DFT results

Mo1 Pt8 Ta1 in Cmmm was studied in PET-OMAD-S (machine-learned potential), where its lowest q = 0 optical phonon frequency ν_opt (minus sign if imaginary) equals 58.28 cm-1.
Ag1 Hf1 Mg1 Y1 in P4mm was studied in DFT-PBEsol, where its lowest q = 0 optical phonon frequency ν_opt (minus sign if imaginary) equals 93.89 cm-1, its 589 nm reflectivity equals 60.65 %, its real part of the complex refractive index at 589 nm equals 2.746, its imaginary refractive index (589 nm) equals 3.725, its real part of the complex refractive index at 193 nm equals 1.082 and its imaginary refractive index (193 nm) equals 1.688.
Within MACE-MPA-0 (machine-learned potential), Co1 O8 Sr4 Ti1 in Cmmm is found to have a lowest q = 0 optical phonon frequency ν_opt (minus sign if imaginary) of 87.59 cm-1.
Within PET-OMat-S (machine-learned potential), Au1 Co1 Cu4 in Pmmm is found to have a lowest q = 0 optical phonon frequency ν_opt (minus sign if imaginary) of 65.19 cm-1.
Within DFT-PBEsol, Cd2 Co1 Mn1 in P4/mmm is found to have a lowest q = 0 optical phonon frequency ν_opt (minus sign if imaginary) of 105.0 cm-1.
Within PET-OMAD-S (machine-learned potential), Sb5 Se4 in I4/m is found to have a lowest q = 0 optical phonon frequency ν_opt (minus sign if imaginary) of -81.40 cm-1.
Hg1 Ir1 S4 in P2/m was studied in PET-MAD-S 1.6 (machine-learned potential), where its lowest q = 0 optical phonon frequency ν_opt (minus sign if imaginary) equals 63.40 cm-1.
Within DFT-PBEsol, In1 Na1 S2 in R3̄m is found to have a lowest q = 0 optical phonon frequency ν_opt (minus sign if imaginary) of 121.0 cm-1, a direction-averaged optical dielectric constant of 6.009, a static refractive index n(0) averaged over directions of 2.451 and a birefringence n∥ − n⊥ relative to the optic axis of -0.361.
carbon diselenide (CSe₂) in Cmce was studied in HSE06+D3, where its lowest q = 0 optical phonon frequency ν_opt (minus sign if imaginary) equals 19.44 cm-1.
Within PET-MAD-S 1.6 (machine-learned potential), ordered Ba₀.₅Sr₀.₅Cl₂ in P4/mmm is found to have a lowest q = 0 optical phonon frequency ν_opt (minus sign if imaginary) of 72.97 cm-1.
Br6 Cd1 Os1 in R3̄ was studied in SevenNet-0 (machine-learned potential), where its lowest q = 0 optical phonon frequency ν_opt (minus sign if imaginary) equals 40.18 cm-1.
Ag1 Cu3 in P6₃/mmc was studied in MACE-MPA-0 (machine-learned potential), where its lowest q = 0 optical phonon frequency ν_opt (minus sign if imaginary) equals 67.46 cm-1.
Ag1 Ga1 Ge1 Se4 in I4̄ was studied in vdW-DF-C09, where its lowest q = 0 optical phonon frequency ν_opt (minus sign if imaginary) equals 56.08 cm-1.
Within MACE-MPA-0 (machine-learned potential), Cr2 Ge2 Th1 in I4/mmm is found to have a lowest q = 0 optical phonon frequency ν_opt (minus sign if imaginary) of 57.14 cm-1.
Fe2 Pd5 in Immm was studied in EAM (force field), where its lowest q = 0 optical phonon frequency ν_opt (minus sign if imaginary) equals 50.22 cm-1.
Within PET-OMat-S (machine-learned potential), In6 Mo1 O12 in R3̄ is found to have a lowest q = 0 optical phonon frequency ν_opt (minus sign if imaginary) of 77.62 cm-1.